Within r²SCAN+U linear response, Fe4Li4Ni3O11 (Imm2) (transition: Néel) is found to have a mean-field Néel temperature by linear response of 735 K.
BaFe4O7 (P312) was studied in r²SCAN linear response, mean field, where its mean-field Néel temperature by linear response equals 1362 K.
Within r²SCAN linear response, mean field, F6Ni2Sr (Fm-3m) is found to have a mean-field Néel temperature by linear response of 459 K.
O4Sr2Tc (I4/mmm) was studied in r²SCAN linear response, mean field, where its mean-field Néel temperature by linear response equals 1060 K.
F6NiPtRb2 (P4/mmm) was studied in r²SCAN linear response, mean field, where its mean-field Néel temperature by linear response equals 726 K.
CsPdF3 (Pm-3m) (transition: Néel) was studied in r²SCAN linear response, where its mean-field Néel temperature by linear response equals 990 K, its Curie-Weiss temperature by linear response equals -945 K, its magnon bandwidth by linear response equals 335 meV and its magnon speed by linear response equals 128.7 km/s.
CrN3Nd2 (Immm) was studied in r²SCAN linear response, mean field, where its mean-field Néel temperature by linear response equals 1278 K.
Cl3LiV (P6_322) (transition: Néel) was studied in r²SCAN linear response, mean field, where its mean-field Néel temperature by linear response equals 495 K.
R-phase BiFeO3 was studied in r²SCAN linear response, mean field, where its mean-field Néel temperature by linear response equals 902 K.
Within r²SCAN linear response, mean field, FeNiO5P (C2/c) (transition: Néel) is found to have a mean-field Néel temperature by linear response of 512 K.
PbReO3 (Pm-3m) was studied in r²SCAN linear response, mean field, where its mean-field Néel temperature by linear response equals 1297 K.
CuO3Tl (R3c) was studied in r²SCAN linear response, mean field, where its mean-field Néel temperature by linear response equals 830 K.